Simulation summary

When Li2Mn5(PO4)4 (P-1) is calculated with r2SCAN+U, the other spins edge below the valence band top is 0.08 eV and the other spins edge above the conduction band bottom is 0.12 eV.

We ran r2SCAN+rVV10 on Fr$_{2}$PuO$_{2}$Cl$_{4}$ (C2/m) and found that its energy above hull is 0.0 meV/atom, its density is 5.40 g/cm³ and its formation energy with spin-orbit coupling is -2.383 eV/atom.

We ran DFT-r2SCAN on WNi$_{4}$Pt intermetallic (F$\bar{4}$3m) and found that its site moments (Ni) is 0.33 μB.

We ran r2SCAN+rVV10 on cesium calcium magnesium arsenide (Cs$_{2}$CaMgAs$_{2}$) (P$\bar{4}$m2) and found that its energy above hull is 15 meV/atom, its cohesive energy is 2.91 eV/atom and its density is 4.01 g/cm³.

When ZrTiCu2Sn4 (P4mm) is calculated with DFT-r2SCAN, the volume is 19 Å³/atom.

We ran r2SCAN shifted to the HSE06 gap on sodium holmium erbium sulfide (Na$_{3}$Ho$_{2}$ErS$_{6}$) (C2/m) (remark: 4f levels left out) and found that its onset of direct absorption at 1 per μm is 4.09 eV, its calculated onset above band gap is 0.86 eV, its onset of direct absorption at 10 per μm is 4.15 eV, its direct absorption at 589 nm is 0.00 per μm and its efficiency of an ideal solar cell 0.5 μm thick by direct absorption is 0.0 %.

When cesium rubidium zirconium chloride (CsRb$_{2}$ZrCl$_{8}$) (P2/m) is calculated with r2SCAN+rVV10, the calculated band gap is 0.8 eV.

When sodium silver fluoride (NaAgF$_{6}$) (R$\bar{3}$) is calculated with DFT-r2SCAN, the hole mass (in the ab plane) is 5.2 m_e and the hole mass (along c) is 3.8 m_e.

We ran r2SCAN+U+rVV10 on C$_{14}$H$_{18}$N$_{2}$Ni$_{2}$O$_{14}$ (P$\bar{1}$) and found that its bulk over shear modulus is 2.00, its longitudinal sound speed is 5.16 km/s, its transverse sound speed is 2.82 km/s, its mean sound speed is 3.15 km/s, its Debye temperature is 452 K and its minimum lattice thermal conductivity is 1.4 W/(m K).

We ran r2SCAN+U+rVV10 on rubidium nickel rhodium chloride (RbNiRhCl$_{6}$) (P312) and found that its magnetisation is 0.097 T.

We ran DFT-r2SCAN on Fe3Ni2Ir4 (C2/m) and found that its mean Bader charge (Fe) is 0.66 e, its mean Bader charge (Ni) is 0.02 e and its mean Bader charge (Ir) is -0.51 e.

When zirconium ruthenium tin silicide (Zr$_{2}$Ru$_{5}$SnSi$_{2}$) (P4/mbm) is calculated with DFT-r2SCAN, the mean Bader basin volume (Zr) is 13.4 Å³, the mean Bader basin volume (Ru) is 18.6 Å³, the mean Bader basin volume (Sn) is 16.5 Å³ and the mean Bader basin volume (Si) is 9.8 Å³.

When KBrCl$_{3}$ (P1) is calculated with r2SCAN+rVV10, the energy of formation is -1.0 eV/atom.

We ran DFT-HSE06 on potassium indium chloride (KInCl$_{3}$) (P$\bar{3}$) and found that its calculated band gap is 4.0 eV.

We ran DFT-r2SCAN on Sc3Ir2CuAl3 (P-62m) and found that its wavelength (dip in reflectance) is 520 nm and its reflectance (dip in reflectance) is 52 %.

When Cr$_{2}$Ni$_{9}$Sn intermetallic (P4/mmm) is calculated with DFT-r2SCAN, the sizes of spin moments (with spin-orbit coupling, Cr) is 2.52 μB and the net spin moment (with spin-orbit coupling) is 4.30 μB per formula unit.